compound  symmetry  system  functional  result
HfTa2AlC4  P1  P1 order with 50% unlike pairs  optB88-vdW  density of states within about 0.4 eV of the Fermi level 0.187 states/eV per atom
SnSi3C2Ge2  Cm  at 1.5 GPa  PBEsol  volume 16 Å³/atom